First-principles data

* TiHBr3 + SiH4 → TiH2Br2 + SiH3Br TS (ligand exchange, gas phase), on the singlet surface: ωB97X-D3(BJ) r_Ti–Br (breaking bond) 2.50 Å, Mayer bond order of the breaking Ti–Br bond 0.69, r_Si–H (breaking bond) 1.70 Å, Mayer bond order of the breaking Si–H bond 0.39, incipient Ti–H bond distance 1.72 Å, Mayer bond order of the forming Ti-H bond 0.54